amorphous Ta2O5 with 4.7 OH/nm², reaction [C6H6N]* + HfCl4 → Cl* + [C6H6N]HfCl3 at a full inhibitor layer of aniline (bound by aniline + OH* → C6H6N* + H2O; 3.9 per nm²), less one molecule per cell,, 1.27 nm² surface unit cell | r²SCAN+rVV10 (remark: not checked against measurements; in the adsorbed product the ligand only bridges to the surface; one patch of a glass that a learned potential made; the slab has a lower form) | reaction energy with the products still adsorbed, referenced to the separated reactants: -0.89 eV
rearrangement of Ti(NH)F* into Ti(HF)N* on the N/Ti termination of TiN(100) | r²SCAN+rVV10//rev-vdW-DF2 (remark: the same calculation in rev-vdW-DF2 missed its lab check; probably too high; no saddle, and the path may rise further; a reactant or product has no intact minimum) | proposed-path barrier height above the adsorbed initial state: 3.00 eV
polar o-phase (Pca21) Hf0.5Zr0.5O2 (001) film with 8 layers of metal ions and vacuum on both sides, P ∥ c, alternating Hf/Zr planes, 1 × (OH⁻ on the P+ face, H⁺ on the P− face) adsorbed per 26 Å² | one-shot HSE06 on r²SCAN+rVV10 orbitals and geometries (remark: not checked against measurements; sensitive to the arrangement of H; the k-mesh can miss a band edge) | ionization potential (IP) on the positive-polarization side: 7.42 eV | ionization energy of the negative polar surface: 7.14 eV | electron affinity (positive polarization face): 2.21 eV | depth of the conduction band minimum below the vacuum level of the negative polar face: 1.93 eV | calculated band gap (counting any surface states): 5.21 eV
the aqueous oxidation of the Si-H bond of SiH(GeH3)2-H (a cluster model of SiGe) by peracetic acid, 3 further explicit waters, etchant at 1 mol/L, one-step oxidation | ωB97M-V/SMD//B3LYP-D4 (remark: this method missed its lab check) | Gibbs free energy of the reactant complex relative to the separated reactants at 25 °C: 23.2 kJ mol⁻¹ | relative free energy of the product complex (PC) at 25 °C, with the sum of the isolated reactants set to zero: -388.2 kJ mol⁻¹
vapor-phase elimination of atomic O from Mo(O)H to give MoH | r²SCAN-D4//ωB97X-D3(BJ) (remark: not checked against measurements) | D_0: 5.92 eV
interstitial H in a non-crystalline In-Ga-Zn mixed oxide (In:Ga:Zn = 1:3:6 by moles of metal), realization no. 5 of the 154-atom cell | HSE06 + transition-state theory with r²SCAN prefactors (remark: a learned potential made the glass; the activation energy is too high, to judge by measurements) | activation energy Ea for diffusion of the defect with charge +1 between 100 and 400 °C: 1.12 eV | log10 D0 (cm²/s), q = +1, 100–400 °C: -2.2
Mo(HCl)(NH2)Cl4 adsorbed on Mo/N-terminated β-Mo2N(001) | r²SCAN+rVV10//rev-vdW-DF2 (remark: the same calculation in rev-vdW-DF2 missed its lab check; may include the slab's own magnetism; some starts fell apart, so it may be short-lived) | energy of formation from Mo(s), HCl(g), NH3(g) and H2(g): -5.31 eV
Sc in place of Hf at the 180° domain wall on (010) in polar orthorhombic (Pca21) HfO2, with the tetragonal pattern reversed and the polar layers in register, which is locally Pbca, charge -1, defect at (0, 0, 0) of the non-polar parent's cell, one defect per 53 Å² of wall, wall moving with oxygen crossing the cation plane | r²SCAN on r²SCAN+rVV10 geometries (remark: not checked against measurements) | ΔE‡ for motion of the undefected domain wall, same area of wall: 0.856 eV
single K atom on freestanding 1H-MoS2 monolayer with two adjacent S column vacancies (four S atoms missing) | RPBE on r²SCAN+rVV10 geometries (remark: not checked against measurements) | permeation barrier across the sheet, referenced to the landing site: 5.68 eV
W(110) (clean surface), tetrakis(ethylmethylamido)hafnium adsorbed, 1.13 nm² surface unit cell | transition-state theory on rev-vdW-DF2//r²SCAN+rVV10 (remark: this method missed its lab check on desorption; crowded by its periodic images) | Arrhenius activation energy of molecular desorption at 250 °C: 3.23 eV | log10 of the molecular desorption rate constant in s⁻¹ at 150 °C: -14.5 | log10 of the molecular desorption rate constant in s⁻¹ at 250 °C: -7.1 | log10 of the molecular desorption rate constant in s⁻¹ at 350 °C: -2.2 | log10 of the molecular desorption rate constant in s⁻¹ at 450 °C: 1.4
ZnGaInO4 [P2/m], (H_i + O_i) complex, Ga and Zn ordered in rows, charge 0, spin 1/2, about C1 symmetry, nucleus: O with 1 Ga at 1.84 Å and 2 Zn at 1.95 to 2.02 Å, 2.33 Å from the atom with the most spin | HSE06 hybrid DFT (remark: this charge is never the stable one) | principal component of A(¹⁷O) with the smallest absolute value: -25.7 MHz | ¹⁷O principal hyperfine coupling constant (middle by magnitude): -26.0 MHz | ¹⁷O HFC principal value Aii (greatest in magnitude): -122 MHz | core-polarisation term of the isotropic ¹⁷O HFCC: 27.1 MHz
flat, uncovered (101) face of Ru2Al3 in the Os2Al3 structure, ending in a layer of Al atoms, cut with its top layer 0.58 Å above the next (Al) layer, termination variant 1, primitive surface cell | PBEsol + Boltzmann transport (remark: the same calculation in r2SCAN missed its lab check on pure metals) | complement of the specularity parameter, 1 - p (0 for specular scattering): 1.020 | ⟨Δρ·d⟩ per surface, average over current directions, thick film: 44.48 μΩ cm nm | thickness-normalized surface resistivity contribution, Δρ·t per surface, thick film, [010] current direction: 6.18 μΩ cm nm | thickness-normalized surface resistivity contribution, Δρ·t per surface, thick film, [10-1] current direction: 82.78 μΩ cm nm | unrelaxed 1 − p, with p the Fuchs specularity parameter (0 for specular reflection): 1.019 | thickness-normalized surface resistivity contribution, Δρ·t per surface, thick film, hypothetical perfectly diffuse surface: 43.61 μΩ cm nm
Mg on the Ti sublattice at the (011) twin in C54 TiSi2, 3.53 at./nm² of solute, a < b < c | LAK + Landauer transport (remark: the same calculation in r2SCAN missed its lab check on pure metals' clean boundaries; may not be converged) | impurity-induced excess boundary resistance (resistance × area): 1.39 fΩ m² | resistance–area product (RA): 2.21 fΩ m² | electron reflection coefficient R (mean): 57.6 % | Landauer–Büttiker conductance per unit area: 0.2609 ×10¹⁵ S/m²
HfO2:Sb (Pca2₁, 18.8% cation-site substitution, 4.69% of O sites vacant for charge balance), zero stress, one Hf26Sb6O61 special quasirandom structure (SQS) | r2SCAN meta-GGA (remark: not checked against measurements) | cell parameter a: 5.339 Å | cell length b: 5.082 Å | cell length c: 5.124 Å
Cs single atom on freestanding graphene with a one-hexagon pore whose 6 edge atoms are singly passivated by H | RPBE on r²SCAN+rVV10 geometries (remark: not checked against measurements) | permeation barrier across the sheet, referenced to the landing site: 3.21 eV
interstitial O at the metastable form of the coincidence interface of Al-terminated θ-CuAl2(001) with Ta-terminated WC-type TaN(0001), one solute atom per 1.08 nm², matched at 3:15 surface cells, rotated by 15°, TaN strained by 0.1% and -3.7% | r2SCAN meta-GGA (remark: not checked against measurements; an idealized interface, with no sites tried inside the TaN; the clean interface may be only metastable; the host has moments that may be an artifact; the conductor would break within itself first; the fracture surfaces are metastable) | ΔEFS of an interstitial solute, bulk CuAl2 site to TaN fracture surface (negative if bound): -1.60 eV